Simulation summary

When beryllium hydride (I4̄2d) (-2.4% uniaxial strain along [100]) is calculated with GW (G0W0 from HSE06), the calculated minimum direct band gap is 9.009 eV.
We ran HSE on Zn₅S₄Te (P3m1) (-3% uniaxial strain along [1-100], other dimensions held) (remark: without LO-TO splitting) and found that its maximum zone-center phonon frequency (no LO-TO splitting) is 349 1/cm.
When Ca₂GaSbO₆ (C2/m) is calculated with Hartree-Fock+SOC, the lowest optical-branch frequency at the BZ center (negative for an imaginary mode) is 73.73 1/cm.
We ran vdW-DF-C09 on Ca₂Mg₃Pd₂ (C2/m) (remark: doubtful: it includes the strain energy of another functional's geometry) and found that its formation energy from the elements is -0.5 eV per atom.